{"compound": "amorphous InGaZnO4 (cooled at 270 K/ps)", "system": "O atom (neighbours Zn at 1.95 Å (which has 3 O), Zn at 2.07 Å (4 O), In at 2.16 Å (5 O), In at 2.20 Å (5 O); 2.7 Å from the defect) at an O vacancy holding two H (charge 0; as two H on metals; the missing O was bonded to 1 In, 1 Ga and 2 Zn; nearest metals Ga at 1.8 Å, Zn at 2.0 Å, In at 2.2 Å, Zn at 2.3 Å and In at 3.6 Å)", "method": "r2SCAN ΔSCF", "remark": "not checked against measurements; a learned potential made the glass", "oxygen 1s core-level binding energy minus its mean value in the film without defects [eV]": -0.18}
{"compound": "am-SiO₂ with a surface concentration of 4.1 Si-CH₃ moieties per nm²", "system": "O atom (in C5H2F6O2; bonded to C, and to Si of the surface; accepting an H bond from O) of reacted hexafluoroacetylacetone (enol) (turned into C6H5F6O2 (with CH3 from the slab, on Si)), adsorption density 0.69 nm⁻²", "method": "HSE06 ΔSCF on r2SCAN+rVV10 geometries", "remark": "not checked against measurements; one small patch, and a learned potential made the glass; other products may be lower", "core-level O 1s binding-energy shift (relative to O bonded to C in gaseous Hhfac) [eV]": -1.15}
{"compound": "amorphous HfO2 on amorphous InGaZnO4", "system": "O atom (bonded to 1 H at 0.97 Å and 2 Hf at 2.23 to 2.25 Å; bonded to the added H; at the interface) at interstitial H (charge +1; 0.4 Å into the amorphous HfO2 from the interface) in a stack", "method": "HSE06 ΔSCF", "remark": "atoms' shifts narrowly missed their lab check; one small model of the interface; includes a wider rearrangement of the stack", "O 1s BE shift vs. the same atom without the defect [eV]": 1.57}
{"compound": "HfSiO4 on Si(001)", "system": "O atom (bonded to 1 Si at 1.62 Å and 1 Hf at 1.97 Å with an angle of 136°; 7.4 Å into the amorphous HfSiO4 from the interface) in a stack", "method": "HSE06 ΔSCF", "remark": "atoms' shifts narrowly missed their lab check; one small model of the interface", "O 1s BE shift (reference: mean peak position inside the amorphous HfSiO₄ film) [eV]": 0.10}
{"compound": "p(2×2) asymmetric-dimer reconstruction of clean Si(100)", "system": "O atom (bonded to S, and to Si of the surface; one of 2 alike) of intact adsorbed SO2, adsorption density 0.85 nm⁻²", "method": "PBEsol ΔSCF on r2SCAN+rVV10 geometries", "remark": "not checked against measurements", "O 1s core-level shift (CLS) from the line of O bound to S in gas-phase SO₂ [eV]": -3.13}
{"compound": "GaN(0001) with an overlayer of Al₂O₃", "system": "O atom (bonded to 3 Al at 1.77 to 2.08 Å; 3.0 Å from the defect's centre; 3.4 Å into the amorphous Al2O3 from the interface at the Ga face (0001) of GaN) at an O vacancy (charge +2; 0.8 Å into the amorphous Al2O3 from the interface at the Ga face (0001) of GaN) in a stack", "method": "HSE06 ΔSCF", "remark": "atoms' shifts narrowly missed their lab check; one small model of the interface; the glass has partly ordered; includes a wider rearrangement of the stack", "O 1s CLS vs. mean BE inside defect-free a-Al₂O₃ [eV]": 0.15}
{"compound": "uncovered (110) face of tungsten", "system": "O atom (bonded to C, and to W of the surface; accepting an H bond from O) of intact adsorbed acetylacetone (enol), adsorption density 0.88 nm⁻²", "method": "PBEsol ΔSCF on r2SCAN+rVV10 geometries", "remark": "not checked against measurements", "core-level O 1s binding-energy shift (relative to O bonded to C in gaseous Hacac, after adding the adsorbate-free surface's work function) [eV]": -1.00}
{"compound": "amorphous HfO₂ surface at a coverage of 6.7 OH per nm²", "system": "O atom (bonded to C and Al, and to Hf of the surface) of intact adsorbed AlMe2(OiPr), adsorption density 0.84 nm⁻²", "method": "PBEsol ΔSCF on r2SCAN+rVV10 geometries", "remark": "not checked against measurements; one small patch, and a learned potential made the glass", "O 1s BE shift (ref. O bound to C and Al in DMAI vapor) [eV]": -0.98}
{"compound": "SiO₂ on the (001) surface of Si₀.₇₅Ge₀.₂₅ constrained in plane to the silicon lattice", "system": "O atom (bonded to 2 Si at 1.63 to 1.65 Å with an angle of 132°; 3.3 Å from the defect's centre; 1.8 Å into the amorphous SiO2 from the interface) at an O vacancy (charge 0; 0.3 Å into the Si0.75Ge0.25 from the interface) in a stack", "method": "r2SCAN ΔSCF on HSE06 geometries", "remark": "atoms' shifts narrowly missed their lab check; one small model of the interface; the alloy is an ordered stand-in", "O 1s CLS vs. mean BE inside defect-free a-SiO₂ [eV]": -0.76}
{"compound": "A-La₂O₃", "system": "C dopant on a La site, charge +1, on the O site with 4 La at 2.37 to 2.45 Å, atom: O with 1 C at 1.31 Å and 3 La at 2.68 to 2.98 Å, 1.3 Å from the defect", "method": "PBEsol ΔSCF on r2SCAN geometries", "remark": "such values missed their lab check", "O 1s XPS chemical shift vs. the equivalent site in the defect-free crystal [eV]": 2.24, "O 1s core-level binding energy shift relative to the average over O sites in the perfect crystal [eV]": 2.37}
{"compound": "a-InGaO (In:Ga = 1:1)", "system": "O atom (neighbours Ga at 1.84 Å (which has 4 O), Ga at 1.85 Å (4 O), In at 2.10 Å (6 O)), quenched structure 4, no defects", "method": "HSE06 ΔSCF on r2SCAN geometries", "remark": "not checked against measurements; a learned potential made the glass", "oxygen 1s core-level binding energy minus its mean value in the film without defects [eV]": 0.25}
{"compound": "amorphous In-Zn oxide (In:Zn = 2:1)", "system": "O atom (neighbours Zn at 1.93 Å (which has 4 O), Zn at 2.03 Å (4 O), Zn at 2.05 Å (4 O), In at 2.22 Å (6 O)), defect-free, quenched sample 1", "method": "LAK ΔSCF on r2SCAN geometries", "remark": "not checked against measurements; a learned potential made the glass", "oxygen 1s core-level binding energy minus its mean value in the film without defects [eV]": 0.03}
{"compound": "Mo(110)/a-Al₂O₃/Mo(110) stack with 6.2 extra O atoms per nm²", "system": "O atom (bonded to 3 Al at 1.77 to 2.07 Å; 1.7 Å from the defect's centre; 3.1 Å into the amorphous Al2O3 from the electrode's outer plane) at an O vacancy (3.9 Å into the amorphous Al2O3 from the electrode's outer plane) in a stack", "method": "LAK ΔSCF on r2SCAN geometries", "remark": "atoms' shifts narrowly missed their lab check; one small model of the interface; the stack has a lower, rebuilt form; includes a wider rearrangement of the stack", "O 1s BE shift vs. the same atom without the defect [eV]": 1.36}
{"compound": "rutile SnO₂", "system": "Nb dopant on a Sn site complexed with an In dopant on a Sn site, charge 0, atom: O with 1 Nb at 1.91 Å, 1 Sn at 2.08 Å and 1 In at 2.25 Å, 1.9 Å from the defect", "method": "PBEsol ΔSCF on r2SCAN geometries", "remark": "such values missed their lab check", "O 1s XPS chemical shift relative to the defect-free host [eV]": -0.01}
{"compound": "non-crystalline In–Ga–Zn oxide with [In]:[Ga]:[Zn] = 2:1:1", "system": "O atom (of those within 4 Å) whose 1s level changes most at an O vacancy holding one H (charge +1)", "method": "LAK ΔSCF on r2SCAN geometries", "remark": "not checked against measurements; a learned potential made the glass; without the cell's charged background, about 0.2 eV higher per unit of positive charge; some sites include a lasting rearrangement of the glass", "O 1s XPS binding-energy shift from the element's mean in the defect-free film (20-site average) [eV]": 0.30, "lowest of 20 site-resolved oxygen 1s binding-energy shifts, with the oxygen mean in the defect-free film taken as zero [eV]": -0.51, "highest of 20 site-resolved oxygen 1s binding-energy shifts, with the oxygen mean in the defect-free film taken as zero [eV]": 0.84, "mean shift in O 1s core-electron binding energy (ΔCEBE) across the 4 sites whose first coordination shell is 2 In, 1 Ga and 1 Zn, measured from the O average in the defect-free film [eV]": 0.23, "ΔBE(O 1s) vs. the defect-free film's O mean, avg. of the 3 sites bonded to 2 In + 2 Zn [eV]": 0.34, "ΔBE(O 1s) vs. the defect-free film's O mean, avg. of the 4 sites bonded to 3 In + 1 Ga [eV]": 0.52}
{"compound": "SiO₂/Si(110) (model 2)", "system": "O atom (bonded to 2 Si at 1.63 Å with an angle of 135°; 4.3 Å into the amorphous SiO2 from the interface) in a stack", "method": "PBEsol ΔSCF on HSE06 geometries", "remark": "atoms' shifts narrowly missed their lab check; one small model of the interface", "O 1s BE shift (reference: mean peak position inside the amorphous SiO₂ film) [eV]": 0.19, "initial-state O 1s core-level shift with respect to the average line position inside the a-SiO₂ [eV]": 0.22, "final-state contribution to the O 1s core-level shift relative to the mean line inside the amorphous SiO₂ [eV]": -0.03}